Compound; Method; Remark; Result
single Ni adatom on 3% biaxially tensile-strained Co(0001); RPBE; -; "shortest adatom–Co bond length at the global-minimum site 2.32 Å; adsorption height at the most stable site, measured from the clean surface's topmost atom 1.74 Å; Bader partial charge at the energetically preferred site -0.08 e; abs(ms) of the adatom from Hirshfeld partitioning, lowest-energy adsorption site 0.97 μB; hcp versus fcc hollow energy difference, hcp minus fcc -0.114 eV"
single rhodium adatom on a pseudomorphic cobalt monolayer on rhodium (111); PBEsol; "a lower site may have been missed; it's partly embedded in the top layer; the added element's arrangement is assumed"; "shortest adatom–Co bond length at the global-minimum site 2.27 Å; adsorption height at the most stable site, measured from the clean surface's topmost atom 0.86 Å; Bader partial charge at the energetically preferred site -0.29 e; abs(ms) of the adatom from Hirshfeld partitioning, lowest-energy adsorption site 0.76 μB"